Compound, Space group, Case, Theory, Remark, Result
Ga2NbPd2Zr, Pm, -, SG4, -, density of states within about 0.4 eV of the Fermi level 0.585 states/eV per atom
Hf7TiN4, Imm2, -, r²SCAN+SOC, -, density of states within about 0.4 eV of the Fermi level 0.394 states/eV per atom
W2AlGaS8, Cm, -, AM05, -, density of states within about 0.4 eV of the Fermi level 0.188 states/eV per atom
Zr8SeS3, Imm2, -, HSEsol, -, density of states within about 0.4 eV of the Fermi level 0.360 states/eV per atom; energy of mixing from Zr2S and Zr2Se in the P63/mmc structure 6.364 meV/atom
C6Si2VW3, P3m1, at 2.5 GPa, r²SCAN+SOC, -, density of states within about 0.4 eV of the Fermi level 0.457 states/eV per atom
Al3IrNiPt, P4mm, -, HISS+SOC, -, density of states within about 0.4 eV of the Fermi level 0.206 states/eV per atom
AuCu2Pd2, C2/m, -, r2SCAN, -, density of states within about 0.4 eV of the Fermi level 0.382 states/eV per atom
TaNbV3, Cm, -, r2SCAN, -, density of states within about 0.4 eV of the Fermi level 1.422 states/eV per atom; highest zone-centre vibration of the computed cell 226.8 cm⁻¹; energy of mixing from TaNb4 and TaV4 in the I4/m structure 32.99 meV/atom
HfIn6Sc4Ti, I4/mmm, -, TPSS, "doubtful: the cells may be in different spin or electronic states, so their differences needn't come from the stated change", density of states within about 0.4 eV of the Fermi level 0.752 states/eV per atom
In3Te2, C2/m, -, LDA, -, density of states within about 0.4 eV of the Fermi level 0.341 states/eV per atom
Hf3Nb5Ru4, I4/mmm, +1% uniaxial deformation along [001], r²SCAN+D3(BJ)-ATM+SOC, -, "density of states within about 0.4 eV of the Fermi level 0.696 states/eV per atom; energy relative to the unstrained cell 0.544 meV/atom; uniaxial stress, positive in tension 1.197 GPa"
L10 IrMn, P4/mmm, +1.5% uniaxial deformation along [001], PBEsol+SOC, -, "density of states within about 0.4 eV of the Fermi level 1.102 states/eV per atom; largest spin moment on one atom 2.577 μB; largest orbital moment on one atom, in size 0.084 μB"
Ca3MgN4Rh4, I-42m, -, TPSS, -, density of states within about 0.4 eV of the Fermi level 0.430 states/eV per atom
NbFeNiGa, I-4m2, -, LDA, -, density of states within about 0.4 eV of the Fermi level 0.938 states/eV per atom; spin polarisation near the Fermi level -1.51 %; largest spin moment on one atom 0.718 μB
Pd2Si, P4/nmm, -, r²SCAN+SOC, -, density of states within about 0.4 eV of the Fermi level 0.160 states/eV per atom
Pd2PtSe6, R-3, -, HSE12, -, density of states within about 0.4 eV of the Fermi level 0.241 states/eV per atom
InNi9Sb2, P-3m1, -, r2SCAN, -, density of states within about 0.4 eV of the Fermi level 0.658 states/eV per atom; highest zone-centre vibration of the computed cell 265.1 cm⁻¹; energy of mixing from Ni3In and Ni3Sb in the Pm-3m structure -27.49 meV/atom
Mo2N3Zr, P-6m2, using the ZrNb2N3 cell parameters, GAM, -, density of states within about 0.4 eV of the Fermi level 0.612 states/eV per atom
Cr2N6Ti3V, C2/m, -, LDA, doubtful, density of states within about 0.4 eV of the Fermi level 0.699 states/eV per atom; spin polarisation near the Fermi level 8.13 %; largest spin moment on one atom 1.641 μB
Ta4GeSi7, Pmm2, on the lattice of W4GeSi7, HSE06, -, density of states within about 0.4 eV of the Fermi level 0.218 states/eV per atom
NbS8Ta3, R-3m, -, rVV10, -, density of states within about 0.4 eV of the Fermi level 0.495 states/eV per atom; shear modulus (Hill average) 21.91 GPa; Young's modulus (Hill average) 56.75 GPa; elastic constant C11 147.3 GPa; elastic constant C12 36.47 GPa; elastic constant C13 13.35 GPa
LaOsSi3, Fmm2, -, r²SCAN+SOC, -, density of states within about 0.4 eV of the Fermi level 0.356 states/eV per atom
Nb2Se, P4/nmm, -, SCAN+rVV10, -, density of states within about 0.4 eV of the Fermi level 0.550 states/eV per atom
Cr3MoNb2, R-3m, -, r²SCAN+rVV10, -, density of states within about 0.4 eV of the Fermi level 1.048 states/eV per atom; energy of mixing from NbCr2 and NbMo2 in the Fd-3m structure 25.64 meV/atom
NaCl-type InP, -, -, PBEsol, -, density of states within about 0.4 eV of the Fermi level 0.497 states/eV per atom
CoPt2Sc3, P4/mmm, -, HSE06, -, density of states within about 0.4 eV of the Fermi level 0.364 states/eV per atom; spin polarisation near the Fermi level 28.58 %; largest spin moment on one atom 1.688 μB
Sc3Co6CdIn2, C2/m, -, r²SCAN+rVV10, -, density of states within about 0.4 eV of the Fermi level 0.643 states/eV per atom
Se2Ta, R-3m, -, HSEsol, -, density of states within about 0.4 eV of the Fermi level 0.397 states/eV per atom
CGeSi6Sn4, C2, "(001) biaxial strain, ε∥ = +2.4%, ε⊥ = 0", OFR2, -, density of states within about 0.4 eV of the Fermi level 0.138 states/eV per atom
ScRh2Ge2, I4/mmm, -, HSE06, -, density of states within about 0.4 eV of the Fermi level 0.339 states/eV per atom
Al9Pt2Sr, P6/mmm, using the SrCo2Al9 cell parameters, HSE06, -, density of states within about 0.4 eV of the Fermi level 0.277 states/eV per atom
Au3Cu4InSn4, I-42m, -, LDA, -, density of states within about 0.4 eV of the Fermi level 0.350 states/eV per atom